Calculated properties

Sm2Te3 (space group Pnma) | r2SCAN+rVV10 | shear modulus of elasticity 30 GPa | elastic modulus (E) 76 GPa